Calculated properties

cubic copper (Cu) (Fm-3m), F randomly substituted for Cu, 12.0 for every 100 atomic sites of the perfect crystal
functional: DFT-PBEsol
remark: the lattice partly rebuilt itself on relaxing
typical dNN(F–F): 2.54 Å
typical distance d(F–Cu) to the closest Cu atom: 2.08 Å
typical dNN(Cu–Cu): 2.45 Å